DFT results

When chromium arsenide [Pnma, orthorhombic] is calculated with GGA-PBE, the density of states within about 0.2 eV of the Fermi level is 0.476 states/eV per atom, the spin polarisation near the Fermi level is -6.34 % and the largest spin moment on one atom is 2.348 μB. In experiments on it, the ordered moment is 1.7 μB (MnP type, for Cr, double helical order). We ran PW91 on Hf2SiGe [Pmmm] and found that its density of states within about 0.2 eV of the Fermi level is 0.439 states/eV per atom. When Co$_{2}$Mn [P$\bar{3}$m1, trigonal] (at 5 GPa) is calculated with MEAM (force field), the volume is 11.1 Å³ per atom. When O$_{3}$TiY [P6$_{3}$/mmc, hexagonal] is calculated with vdW-DF2 (remark: doubtful: it includes the strain energy of another functional's geometry), the formation energy is -3.60 eV per atom.